Calculated properties

According to DFT (PBE), the (010) orthorhombic Zn5SSe3Te surface in No. 44 (6.0 Å film) has an E_vac − E_VBM of 5.11 eV.
According to DFT (PBE), a neutral Ga-on-Al antisite in Ga3AlAs4 in Cm (32-atom cell) has a mean outward relaxation of the nearest neighbours around the defect of 0.012 Å and a greatest distance moved by any host atom of 0.015 Å.
At the PBEsol+D3 level, a neutral tellurium vacancy (6-fold site) in rhombohedral diantimony tritelluride in No. 166 (35-atom cell, Te-rich) (remark: doubtful: it includes the strain energy of another functional's geometry) shows a defect formation enthalpy ΔH_f of 2.22 eV.
At the DFT (PBE) level, SnF2 in Fm-3m shows a compression modulus of 72 GPa. When SnF2 (monoclinic, C2/c) is measured, the bulk modulus is 17.19 GPa (single crystal, 293 K, adiabatic, Hill average of single-crystal constants, ultrasonic pulse).
According to DFT (PBEsol), a neutral aluminum vacancy in rhombohedral Sc2In2AlN5 in No. 160 (40-atom cell) has a mean outward relaxation of the nearest neighbours around the defect of 0.146 Å and a greatest distance moved by any host atom of 0.178 Å.
According to DFT (PBE), ZrPtGe in F-43m has a calculated E_g of 1.26 eV.
According to PET-MAD-S 1.6+D3(BJ) (machine-learned potential), a sheet of BiSb3Se4Te2 in Pm (1 layer) has a cleaving energy of 0.34 J m-2.
According to PBE+D3(BJ), rhombohedral InGaSSe in No. 160 has an electron effective mass m* of 0.12 mₑ.